DFT (r2SCAN) gives V (space group Im-3m) (in tension along [100], other stresses relaxed) a d(V–V) (most elongated V–V bond, tensile strain ε = 0%) of 2.982 Å, a d(V–V) (most elongated V–V bond, tensile strain ε = 1%) of 3.012 Å, a d(V–V) (most elongated V–V bond, tensile strain ε = 2.5%) of 3.057 Å and a d(V–V) (most elongated V–V bond, tensile strain ε = 5%) of 3.132 Å.